A thin (0001)-oriented layer of SnAg3 (thickness ~7 Å, Bi replacing the outermost Sn atoms) was studied in DFT-LDA (remark: doubtful), where its work function equals 4.6 eV.
the omega-titanium (10-11) surface (20.5 Å slab) was studied in HSE06 hybrid DFT (remark: doubtful: it includes the strain energy of another functional's geometry), where its surface energy equals 2.3 J/m2. Experimentally, Ti (phase not stated) has a mean surface energy of 1.69 J/m² (at melting point).
A thin (100)-oriented layer of ZnPt5Mn2 (~8 Å thick ({110} of the parent cubic lattice), outermost Mn replaced by Cr) was studied in BEEF-vdW, where its calculated band gap equals 0.0 eV.
A neutral Ge vacancy (next to 1 Si and 3 Sn) in Sn2GeSi2 in P1 (30-atom cell) was studied in r2SCAN meta-GGA, where its mean outward shift of the defect site's first shell of neighbours equals -0.346 Å and its largest shift of a host atom equals 0.523 Å.
Within DFT-LDA, an atomically thin sheet of Sn4TeS7 in P3m1 (2-layer-thick film) is found to have a cleavage energy of 0.2 J/m2.
Within DFT-LDA, a neutral Ca interstitial in Ca3Mg4 in P63/m (28-atom cell, Mg-rich) (remark: doubtful: it includes the strain energy of another functional's geometry) is found to have a defect formation energy of 0.7 eV.
GaIn4As2Sb3 in Imm2 was studied in PET-OMat-S (machine-learned potential), where its shear modulus (Hill average) equals 21.52 GPa, its Young's modulus (Hill average) equals 55.20 GPa, its Poisson's ratio (Hill average) equals 0.283, its Vickers hardness (empirical estimate) equals 3.249 GPa, its longitudinal speed of sound in a polycrystal equals 3.644 km/s and its transverse speed of sound in a polycrystal equals 2.006 km/s.
AlPt2Co3 in P4/mmm was studied in DFT (PBEsol), where its transverse speed of sound in a polycrystal equals 2.853 km/s and its elastic Debye temperature equals 410.2 K.
the MnCrY2O6 (010) surface in P21/c (11.3 Å slab) was studied in r2SCAN+rVV10 (remark: not the ground state), where its electron affinity equals 3.9 eV.
Within r2SCAN meta-GGA, the (11-20) surface of IrCo2Ni in P-6m2 (6.5 Å film) is found to have a net moment of 1.4 μB/atom.
Within MS-PBEl, a neutral vacant carbon site (Va_C) in Hf2CSn in R-3m (periodic cell with 28 atoms) (remark: doubtful: the average over energy may be far from the value at the Fermi level itself, and can even change the other way) is found to have a density of states within about 0.4 eV of the Fermi level of 0.454 states/eV per atom.
Within AM05, a neutral platinum-on-arsenic antisite (Pt_As) in PtCaAs in P-6m2 (periodic cell with 24 atoms) is found to have a density of states within about 0.4 eV of the Fermi level of 0.495 states/eV per atom.
Within r2SCAN meta-GGA, tantalum-site niobium (Nb_Ta) (next to 4 Mo and 4 W) in MoW3Ta4 in Pmmm (1 in every 16 substituted) is found to have a lattice constant a of 3.225 Å, a lattice constant b of 4.575 Å, a lattice constant c of 9.089 Å, a mean distance from the doped site to its 8 nearest neighbours of 2.792 Å and a change in volume per atom of 0.016 %.
GaIrSrO6 in P312 was studied in HSE06 hybrid DFT, where its density of states within about 0.4 eV of the Fermi level equals 0.079 states/eV per atom.
Calcium-site yttrium (Y_Ca) in antiperovskite SnCa3O in Pm-3m (1 in every 21 substituted) was studied in HSE06 hybrid DFT, where its calculated gap between filled and empty levels equals 0.000 eV.
Within DD-r2SCANH, Li3H3N2 in Pm is found to have a calculated widest gap near the Fermi level of 4.699 eV and a calculated gap between filled and empty levels of 4.699 eV.